orthorhombic carbon ditelluride [Pbcn, No. 60], under 1 GPa pressure by HSE06+D3(BJ) -> calculated E_gap 0.42 eV
orthorhombic zinc tungstate [Pnc2, No. 30] by WC (remark: doubtful: it includes the strain energy of another functional's geometry) -> ΔE relative to the P2/c configuration 59.63 meV per atom
tetragonal Al₅CoMn₄ [P4/mmm, No. 123], (001)-plane biaxial strain: +1% by SCAN -> DOS within ~0.2 eV of E_F 0.452 states/eV per atom, spin polarisation in the vicinity of the Fermi level -36.66 %, highest spin moment of any atom 2.801 μB
rhombohedral GaAsO₃ [R3m, No. 160] by MACE-MPA-0 (machine-learned potential) (remark: without LO-TO splitting) -> ω_max(Γ) 713 cm⁻¹